{"compound": "Pt3Ni", "space_group": "No. 187", "system": "neutral Ni-on-Pt antisite (Ni_Pt) (next to 12 Pt), 36-atom cell, Pt-rich", "method": "PBEsol", "formation energy E_f [eV]": -0.2}
{"compound": "Ge2Sb2SeTe4", "space_group": "No. 8", "system": "Sn at the Sb position (Sn_Sb) (next to 2 Se and 4 Te), 1 in 8", "method": "SOGGA11", "remark": "doubtful: it includes the strain energy of another functional's geometry", "substitution energy [eV]": -0.5}
{"compound": "Cu2NiIn", "space_group": "P4/nmm", "method": "PBEsol", "DOS near E_F (about ±0.4 eV) [states/eV per atom]": 0.425}
{"compound": "Zr2Sn(100)", "space_group": "No. 62", "system": "11.8 Å film", "method": "WC", "remark": "doubtful: it includes the strain energy of another functional's geometry", "surface energy γ [J/m2]": 1.7}
{"compound": "Nb4WMo5", "space_group": "No. 123", "method": "BEEF-vdW", "DOS near E_F (about ±0.4 eV) [states/eV per atom]": 0.623}
{"compound": "Sc4C3", "space_group": "I-43d", "method": "LAK", "computed maximum gap around the Fermi energy [eV]": 0.734, "computed gap between the highest occupied and lowest unoccupied levels [eV]": 0.734}
{"compound": "Ag2Zn2TeO6", "space_group": "No. 12", "method": "PBEsol", "formation enthalpy [eV/atom]": -0.9}
{"compound": "InAl2P3", "space_group": "No. 9", "method": "r2SCAN", "computed bandgap [eV]": 2.0}
{"compound": "NaZr2AsTe2(11-20)", "space_group": "No. 166", "system": "5.9 Å film", "method": "HSE06", "remark": "doubtful: this k-mesh is coarse for a metal", "work function Φ [eV]": 3.9}
{"compound": "MgZn2N2", "space_group": "P-3m1", "system": "(11-20) surface, 5.0 Å film", "method": "HISS", "computed bandgap [eV]": 1.3}
{"compound": "Pd5Au6", "space_group": "C2/m", "system": "Pt substituting for Pd (next to 6 Au and 6 Pd), 1 in 15", "method": "r2SCAN", "unit cell dimension a [Å]": 8.115, "unit-cell parameter b [Å]": 10.52, "c [Å]": 4.742, "average bond length at the dopant site (12 nearest neighbors) [Å]": 2.811, "relative change in mean atomic volume [%]": 0.049}
{"compound": "Rb2GeCl4Br2", "space_group": "I4/mmm", "method": "LDA", "computed maximum gap around the Fermi energy [eV]": 2.280, "computed gap between the highest occupied and lowest unoccupied levels [eV]": 1.273}
{"compound": "SrGe2", "space_group": "R-3m", "system": "neutral Ge vacancy (site 1 of 2), 24-atom cell", "method": "r2SCAN", "average outward relaxation of the first-neighbor shell around the defect [Å]": 0.062, "maximum host-atom displacement [Å]": 0.188}
{"compound": "Zr2Al2Si2C5", "space_group": "No. 166", "system": "neutral Al-on-Zr antisite (Al_Zr), 33-atom cell", "method": "LDA", "DOS near E_F (about ±0.4 eV) [states/eV per atom]": 0.109}
{"compound": "CdZn5SSe5", "space_group": "No. 8", "system": "neutral S-on-Se antisite (S_Se) (site 5 of 5), 36-atom cell", "method": "HSE06", "average outward relaxation of the first-neighbor shell around the defect [Å]": -0.086, "maximum host-atom displacement [Å]": 0.091}
{"compound": "Y5Bi4Se(100)", "space_group": "No. 87", "system": "4.8 Å film", "method": "r2SCAN", "work function Φ [eV]": 3.6}
{"compound": "Ta2MnFe", "space_group": "P4/mmm", "method": "MACE-MPA-0 (machine-learned potential)", "formation enthalpy [eV/atom]": -0.2}
{"compound": "La2AgCu3Al4", "space_group": "No. 115", "system": "neutral Cu-on-Al antisite (Cu_Al) (site 3 of 3), 30-atom cell", "method": "r2SCAN+SOC", "DOS near E_F (about ±0.4 eV) [states/eV per atom]": 0.584}
{"compound": "SrCu4Sn", "space_group": "No. 216", "system": "Fe at the Cu position (Fe_Cu), 1 in 16", "method": "r2SCAN", "substitution energy [eV]": 0.9}
{"compound": "In3Ga5N8", "space_group": "No. 6", "system": "neutral native N interstitial (N_i), 32-atom cell, from the pure elements", "method": "PET-OMat-S (machine-learned potential)", "formation energy E_f [eV]": 3.6}
{"compound": "delafossite YCuO2", "space_group": "R-3m", "method": "DD-RSH-CAM", "computed maximum gap around the Fermi energy [eV]": 4.964, "computed gap between the highest occupied and lowest unoccupied levels [eV]": 4.964, "expt.": "YCuO2 (phase not stated): optical gap = 3.5 eV"}
{"compound": "CaYO2Cl(010)", "space_group": "No. 12", "system": "5.9 Å film", "method": "HSE06", "computed E_g^dir [eV]": 4.696}
{"compound": "Y2CoNiO6", "space_group": "No. 148", "method": "r2SCAN", "maximum atom-resolved spin moment [μ_B]": 1.492}
{"compound": "PtNi2Ge4", "space_group": "No. 166", "method": "PET-OMat-S (machine-learned potential)", "formation enthalpy [eV/atom]": -0.3}